Calculated properties

crystal	symmetry	case	theory	remark	result
amorphous Al$_{2}$O$_{3}$ surface with an OH density of 7.2 nm⁻²	-	reaction MeSH → SMe* + H* (by S-H scission; MeSH = methanethiol), lateral cell area: 1.11 nm²	HSE06-D3(BJ)//r2SCAN+rVV10	r2SCAN+rVV10 missed its lab check on barriers; one patch of a glass that a learned potential made; the slab has a lower form	activation barrier (from the adsorbed state) 0.80 eV; transition-state energy (relative to the separated reactants) -0.03 eV
surface reaction CH$_{3}$O_ads → HCHO_ads + H_ads on single-crystal Mo(111)	-	-	harmonic transition-state theory on r2SCAN+rVV10//rev-vdW-DF2	the same calculation in rev-vdW-DF2 missed its lab check on barriers	log10 of the forward rate constant in s⁻¹ (200 °C) 6.7; log10 of the forward rate constant in s⁻¹ (300 °C) 7.7; log10 of the forward rate constant in s⁻¹ (400 °C) 8.3; log10 of the backward rate constant in s⁻¹ (300 °C, per site at unit coverages) 5.3
short-circuited capacitor of (001)-oriented monoclinic Hf$_{0.5}$Zr$_{0.5}$O$_{2}$ (space group P21/c) with (110)-oriented tungsten electrodes	-	8 cation planes thick, ordered alloy, clamped to the polar phase's lattice, twofold axis a along the polar phase's long axis, bcc W strained to fit the film, abrupt single-domain model	r2SCAN+rVV10	not checked against measurements	out-of-plane electric field in the film (magnitude) 0.0 MV/cm
P21/c ZrO$_{2}$ with 6.25% of the cations replaced by In, charge-balanced by O vacancies at 1.56% site concentration	-	epitaxial constraint: polar phase (001), biaxial strain +2%, orientation of lowest energy for this phase, 1 SQS, Zr$_{30}$In$_{2}$O$_{63}$	PBEsol	not checked against measurements	calculated band gap (counting any defect levels) 3.34 eV
CH$_{3}$NC(CH$_{3}$)NCH$_{2}$/θ-CuAl$_{2}$(001) (Al-terminated)	-	-	detailed balance with unit sticking on r2SCAN+rVV10//rev-vdW-DF2	the same calculation in rev-vdW-DF2 missed its lab check on binding energies	log10 of the desorption rate constant in s⁻¹ (200 °C) -20.6; log10 of the desorption rate constant in s⁻¹ (300 °C) -13.7; log10 of the desorption rate constant in s⁻¹ (400 °C) -8.9
Ge(GeH$_{3}$)F$_{2}$-H + CH3CO3H reaction (Ge–H oxidation in water, Ge cluster model)	-	+3 explicit H2O, 1 M etchant, 1-step oxidation	ωB97M-V/C-PCM//B3LYP-D4	this method missed its lab check; probably too high, as this functional overestimates saddles with a long O-O bond	Gibbs energy of the transition state relative to the separated reactants (2 Ge-O bonds form, H-O forms, Ge-H breaks, O-O breaks and 2 H transfers, 25 °C) 142.9 kJ/mol
cubic O$_{3}$Y$_{2}$	-	Si-vacancy pair (SiY–VO), ground-state structure at each charge state q	DD-r2SCAN	not checked against measurements	relaxation volume (charge +2, Fermi level at the valence band top) -13.1 Å³; relaxation volume (charge +2, Fermi level at the conduction band bottom) -3.7 Å³
baddeleyite (O$_{2}$Zr)	-	Rh atom occupying a Zr lattice site (RhZr), total spin moment of 1 μB in the -4 charge state and 0 μB in the -5 charge state, with a metastable structure in the -4 charge state	r²SCAN	one charge is never the lowest (negative U); it has rearranged away from the named sites; a lower electronic state was found; one vibration describes it poorly; the carrier changes its orbital on the way; the host also self-traps holes; from an extrapolated curve; such barriers missed their lab check, and real ones can be far lower	classical capture barrier from the configuration-coordinate curves (hole capture at charge -5) 2.11 eV
amorphous phase of In-Ga-Zn-O with 1:3:6 cation stoichiometry	-	Zn atom (bonded to 3 O; to 4 O without the defect; 1.87 Å from the defect) at an O vacancy (charge 0; the missing O was bonded to 1 In, 1 Ga and 2 Zn; nearest metals Ga at 1.7 Å, Zn at 1.7 Å, Zn at 1.9 Å, In at 2.8 Å and Ga at 3.5 Å)	r²SCAN	such values missed their lab check; a learned potential made the glass	quadrupole coupling C_Q of ⁶⁷Zn 25.9 MHz; field-gradient asymmetry η 0.47
In$_{2}$O$_{3}$(111) (bixbyite, Ia-3, fluorinated surface, 3.4 F/nm²)	-	ligand transfer F* + AlCl(CH3)2 → CH3* + AlFCl(CH3), which hands CH3 to a top In atom (originally bonded to 3 O and 3 F), lateral cell area of 1.78 nm²	r2SCAN+rVV10	-	zero-point correction to the activation barrier (from the adsorbed state) 0.01 eV; zero-point correction to the transition-state energy (relative to the separated reactants) 0.06 eV; zero-point correction to the adsorption energy before reaction 0.05 eV; zero-point correction to the reaction energy (from the separated reactants to the separated products) 0.00 eV
lanthanum copper germanide (LaCuGe$_{2}$)	No. 63	geometry optimized at the r²SCAN level, axis convention c < a < b	PBEsol + Boltzmann transport with a constant relaxation time	the same calculation in r2SCAN missed its lab check on Hall coefficients for a constant mean free path; the mean Hall coefficient's sign depends on the scattering that is assumed; so anisotropic that a polycrystal's value can lie far from the mean	ordinary weak-field Hall coefficient at 295 K (negative if electron-like) (field along a) 5.28 ×10⁻¹⁰ m³/C; ordinary weak-field Hall coefficient at 295 K (negative if electron-like) (field along b) 1.14 ×10⁻¹⁰ m³/C; ordinary weak-field Hall coefficient at 295 K (negative if electron-like) (field along c) -1.67 ×10⁻¹⁰ m³/C; ordinary weak-field Hall coefficient at 295 K (negative if electron-like) (averaged over directions) 1.58 ×10⁻¹⁰ m³/C
C$_{2}$H$_{2}$ + O → CHC + OH reaction with all species adsorbed on W(110)	-	-	optB88-vdW//rev-vdW-DF2	the same calculation in rev-vdW-DF2 missed its lab check	activation barrier from the separately adsorbed reactants 1.97 eV
amorphous SiCN:H dielectric whose H atomic fraction is 21% (represented by Si$_{46}$N$_{32}$C$_{26}$H$_{28}$)	-	one Xe atom, at rest in the deepest energy well of a single cell, centered 2.35 Å from the closest atom of the undisturbed matrix, with a closest contact of 2.54 Å between Xe and H	r2SCAN+rVV10	the glass is a bond-switching model	harmonic wavenumber of the guest with the glass held still (highest mode) 100 cm-1; harmonic wavenumber of the guest with the glass held still (2nd highest mode) 70 cm-1; harmonic wavenumber of the guest with the glass held still (3rd highest mode) 30 cm-1
wurtzite AlN	No. 186	interstitial Al (Al$_\text{i}$), charge state +1, Cs symmetry	HSE06 at r2SCAN's lattice	-	bond length Al-N (the shortest at the defect, 72-site cell) 1.836 Å
3C-CSi	No. 216	La atom occupying a Si lattice site (LaSi), neutral charge state, 1 unpaired electron, defect concentration 1 × 10²⁰ cm⁻³	HSE06 (partly with r2SCAN force constants) + T-matrix and Boltzmann transport	the same calculation in r2SCAN missed its lab check; leaves out scattering by the defect's spin or reorientation; from a small supercell, whose images affect the defect strongly	mean phonon-defect scattering rate (2 THz) 22 ns⁻¹; mean phonon-defect scattering rate (3 THz) 140 ns⁻¹; mean phonon-defect scattering rate (4 THz) 150 ns⁻¹; mean phonon-defect scattering rate (6 THz) 67 ns⁻¹; mean phonon-defect scattering rate (8 THz) 110 ns⁻¹; mean phonon-defect scattering rate (12 THz) 90 ns⁻¹
thermal atomic layer deposition of Ru on Ru(0001) from Ru(Me-amd)2(CO)$_{2}$ and NH$_{3}$, with the metal precursor dosed first	-	doses: 10 Pa for 2 s then 100 Pa for 10 s, with 5 s purges, Me-amd: N,N'-dimethylacetamidinate	a mean-field microkinetic model on r2SCAN+rVV10//rev-vdW-DF2 (worse than guessing on published processes)	this model missed its lab check; the model has no sink for the precursor's carbon, so any that stays limits growth; no growth of Ru, with solid C favoured; that may be false, as this functional puts deposition too far uphill	net Ru growth per cycle (100 °C) 0.00 atoms/nm²; net Ru growth per cycle (200 °C) 0.051 atoms/nm²
*TiBr$_{4}$ + *AlH$_{2}$ → *AlH$_{2}$Br + *TiBr$_{3}$ on Al-terminated Al$_{3}$Ti(110)	-	-	harmonic transition-state theory on optB88-vdW//rev-vdW-DF2	the same calculation in rev-vdW-DF2 missed its lab check on barriers; the program warned about an electronic state	log10 of the forward rate constant in s⁻¹ (200 °C, per site at unit coverages) 10.5; log10 of the forward rate constant in s⁻¹ (300 °C, per site at unit coverages) 10.9; log10 of the forward rate constant in s⁻¹ (400 °C, per site at unit coverages) 11.1; log10 of the backward rate constant in s⁻¹ (300 °C, per site at unit coverages) 10.1
oxygen vacancy (V_O) in amorphous indium gallium zinc oxide with In:Ga:Zn = 3:1:1	-	S3 (168-atom structural model)	HISS + transition-state theory with r2SCAN prefactors	a learned potential made the glass; not checked against measurements; the highest saddle's energy is only estimated	activation energy of the defect's diffusivity (charge +2, 100 to 400 °C) 1.61 eV; log10 of the diffusivity's Arrhenius prefactor in cm²/s (charge +2, 100 to 400 °C) -0.2
CHCHC* dissociation into CHC* and CH* on the Co/Si-terminated CoSi(100) surface	-	-	rev-vdW-DF2	this method missed its lab check	activation barrier from the adsorbed reactant 1.80 eV
interstitial K in a-SiCN:H with 39 at.% H	-	E$_{F}$ halfway between the valence and conduction band edges	PBEsol on r2SCAN geometries	not checked against measurements; the glass is a bond-switching model	most stable charge state 1 e
amorphous-phase Ga$_{2}$O$_{3}$	-	Ga atom (bonded to 4 O; 3.91 Å from the defect) at interstitial H (charge -1; as a hydroxyl; nearest metals Ga at 2.0 Å, Ga at 2.5 Å, Ga at 2.5 Å, Ga at 3.1 Å and Ga at 3.7 Å)	LAK on r2SCAN geometries	such values missed their lab check; a learned potential made the glass; metals trap two of the electrons, and in HSE06 such forms are almost never as stable as charge +1	quadrupole coupling C_Q of ⁷¹Ga -19.3 MHz
O–Co pair (neutral atoms, isolated)	-	lowest-energy state found, classical scattering from the repulsive branch, as a function of c.m. collision energy	scalar-relativistic CCSD(T)	not checked against measurements	momentum-transfer cross section (at 100 eV) 1.98 Å²; momentum-transfer cross section (at 300 eV) 1.16 Å²; momentum-transfer cross section (at 1000 eV) 0.588 Å²; momentum-transfer cross section (at 3000 eV) 0.258 Å²
bare amorphous InGaZnO4	-	surface In atom (bonded to 4 O, and to Cl of the adsorbate; 1.1 Å below the adsorbate-free surface's top heavy atom) beside intact adsorbed ZnCl2, coverage 0.86 per nm²	r2SCAN ΔSCF on r2SCAN+rVV10 geometries	its lab check passed, but had no case like this; one small patch, and a learned potential made the glass; its calibration, in a metal, may not carry over	core-level In 3d5/2 binding energy (from the vacuum level of the adsorbate-free surface, calibrated to one measured line) 450.53 eV
SiCH3(ads) → CH3(ads) + Si(ads) on Ni-terminated δ-Ni2Si(100) (axes b < a < c)	-	-	r2SCAN+rVV10//rev-vdW-DF2	the same calculation in rev-vdW-DF2 missed its lab check; the surface itself rearranges	activation barrier from the adsorbed reactant 1.13 eV